| Formula | Case | Method | Remark | Average V nearest-neighbor distance [Å] | V displacement from the substitutional site [Å] | Mean radius R_1 of the replaced atom's first coordination shell in the dopant-free host [Å] |
|---|---|---|---|---|---|---|
| 2H-MoS2 (P63/mmc) with V on 3.12% of the Mo sites (5.8×10²⁰ cm⁻³) | bulk layered crystal, periodic array of neutral dopants, at the undoped r2SCAN+rVV10 lattice, site symmetry -6m2 | r2SCAN+rVV10 | not checked against measurements | 2.351 | 0.00 | 2.405 |